an O vacancy near the interface of SiO2 on Si0.75Ge0.25(110) strained to Si, 0.3 Å into the amorphous SiO2 from interface 1, at a site bonded to 2 Si by DFT-r2SCAN (remark: one site in one model; shallow levels aren't counted) -> lowest-energy charge state over the entire Si0.75Ge0.25 bandgap 0.00 e